DFT results

formula	space group	case	method	remark	result
C	Fd-3m	Be on C's site next to Mg on C's site, charge -1, spin 1/2, about Cs symmetry, nucleus: C with 3 C at 1.49 to 1.50 Å and 1 Mg at 2.01 Å, with the most spin	r²SCAN on HSE06 geometries	in a test radical the isotropic part was over 25% off the all-electron value	isotropic ¹³C hyperfine coupling a 135 MHz; axial ¹³C hyperfine coupling b (A∥ = a + 2b) 53.8 MHz
4H-SiC	P63mc	P on C's site next to Ti on Si's site, 4H polytype, charge 0, spin 1/2, on the quasi-cubic site of C and the quasi-cubic site of Si, about Cs symmetry, nucleus: C with 3 Si at 1.83 to 1.84 Å and 1 Ti at 2.04 Å, 2.04 Å from the atom with the most spin, mean of 2 alike	DD-PBE0 on HSE06 geometries	not fully relaxed	isotropic ¹³C hyperfine coupling a -7.01 MHz; axial ¹³C hyperfine coupling b (A∥ = a + 2b) 2.46 MHz; net spin on the atom (in its Voronoi cell) 0.028 electrons